Simulation summary

Q: What does r²SCAN+rVV10 give for a β-W (100)/cubic ScN (100) stack (remark: this method failed a lab check: work of separation)?
A: The separation work is 2.36 J m-2.

Q: What does r²SCAN+rVV10 give for an orthorhombic RuB₂ (001)/tetragonal ScVO₄ (101) stack (remark: this method failed a lab check: work of separation)?
A: The separation work is 1.43 J m-2.

Q: What does r²SCAN+rVV10 give for a fcc Pt (111)/chalcopyrite-type CuPN₂ (110) stack (remark: this method failed a lab check: work of separation)?
A: The separation work is 2.58 J m-2.

Q: What does r²SCAN+rVV10 give for a trigonal Ge₂Sb₂Te₅ (0001)/rock-salt KI (100) stack?
A: The separation work is 0.218 J m-2, the smallest cross-interface atomic separation is 3.87 Å and the interface dipole Δ is 0.270 eV.

Q: What does r²SCAN+rVV10 give for a fcc Rh (100)/rhombohedral MgCN₂ (011̄2) stack (remark: this method failed a lab check: work of separation)?
A: The separation work is 1.14 J m-2.

Task: estimate the r²SCAN+rVV10 result for a hexagonal Pr (0001)/orthorhombic CaBr₂ (010) stack (remark: this method failed a lab check: work of separation).
Answer: separation work 0.733 J m-2

Q: What does r²SCAN+rVV10 give for a monoclinic Hf₂Te (001)/β′-TaRu (101) stack?
A: The separation work is 2.35 J m-2, the smallest cross-interface atomic separation is 2.53 Å and the contact potential difference is -1.21 eV.

Task: estimate the r²SCAN+rVV10 result for a cubic Ar (100)/rhombohedral AgInO₂ (011̄2) stack.
Answer: separation work 0.182 J m-2, smallest cross-interface atomic separation 3.21 Å and interface dipole Δ -0.363 eV

Task: estimate the r²SCAN+rVV10 result for a tetragonal Sn (101)/orthorhombic V₆Si₅ (011) stack.
Answer: separation work 2.07 J m-2, smallest cross-interface atomic separation 2.66 Å and contact potential difference 0.161 eV

Q: What does r²SCAN+rVV10 give for a cubic PbSe (111)/trigonal Si₃N₄ (101̄0) stack?
A: The separation work is 1.60 J m-2, the smallest cross-interface atomic separation is 2.22 Å and the interface dipole Δ is -1.21 eV.

Task: estimate the r²SCAN+rVV10 result for an orthorhombic SrH₂ (001)/hexagonal GaN (0001)A stack.
Answer: separation work 1.51 J m-2, smallest cross-interface atomic separation 1.03 Å and interface dipole Δ -1.89 eV

Task: estimate the r²SCAN+rVV10 result for Pn-3m SiC2N4(111) on P-3m1 HfS2(0001).
Answer: separation work 0.672 J m-2, smallest cross-interface atomic separation 2.05 Å and interface dipole Δ -0.716 eV

Task: estimate the r²SCAN+rVV10 result for a fluorite CaF₂ (110)/monoclinic AlNbO₄ (201̄) stack.
Answer: separation work 0.404 J m-2, smallest cross-interface atomic separation 2.25 Å and interface dipole Δ -1.40 eV

Q: What does r²SCAN+rVV10 give for a bcc W (110)/cubic La₂O₃ (110) stack (remark: this method failed a lab check: work of separation)?
A: The separation work is 1.47 J m-2.

Task: estimate the r²SCAN+rVV10 result for an orthorhombic HfSi (001)/hexagonal Ru (101̄1) stack, lattice match 2.
Answer: separation work 4.55 J m-2, smallest cross-interface atomic separation 2.33 Å and contact potential difference -1.22 eV

Task: estimate the r²SCAN+rVV10 result for a fcc Ag (111)/rhombohedral CuGaO₂ (112̄0) stack, lattice match 3 (remark: this method failed a lab check: work of separation).
Answer: separation work 1.24 J m-2